Computed values

We ran PBEsol+SOC on rhenium replacing bismuth in Bi2GeTe4 (R-3m, #166) (sublattice concentration 1/8) and found that its net spin moment of the cell is 0.093 μB and its largest spin moment on one atom is 0.004 μB. When a neutral oxygen vacancy (4-fold site) in MnO6Pt3 (Cmmm, #65) (supercell size: 30 atoms) is calculated with DFT-PBEsol (remark: not the ground state), the density of states within about 0.4 eV of the Fermi level is 0.204 states/eV per atom, the spin polarisation near the Fermi level is 31.81 %, the net spin moment of the cell is 13.06 μB and the largest spin moment on one atom is 4.057 μB.